DFT results

Crystal; Symmetry; Functional; Bandgap calculated with spin–orbit coupling (SOC) [eV]
tetragonal Pd12 Pt1 Sb3; P4/mmm; DFT (r2SCAN); 0.00
Mg7Rh2Sn2; Immm; DFT (r2SCAN); 0.00